r2SCAN+rVV10 with HSE06 band edges run on 2H-MoS₂, W_Mo center, at the allowed chemical potentials that minimize its formation energy (remark: further charges may be stable) finished: ΔH_f (E_F = E_VBM + E_g/2) = 0.02 eV
r2SCAN+rVV10 with HSE06 band edges run on BiTeI (P2₁/m), Hᵢ center, at the allowed chemical potentials that minimize its formation energy (remark: further charges may be stable) finished: ΔH_f (E_F = E_VBM + E_g/2) = 1.67 eV
r2SCAN with HSE06 band edges run on brannerite-type CdV₂O₆ (C2/m), Cl_O center, Wyckoff 4i, x = 0.33, y = 0, z = 0.87, growth conditions giving the defect its lowest formation energy (remark: further charges may be stable) finished: ΔH_f (E_F = E_VBM + E_g/2) = 0.40 eV
r2SCAN with HSE06 band edges run on orthorhombic BeSiN₂ (Pna2₁), Al_Be center, at the allowed chemical potentials that minimize its formation energy (remark: further charges may be stable) finished: ΔH_f (E_F = E_VBM + E_g/2) = 0.37 eV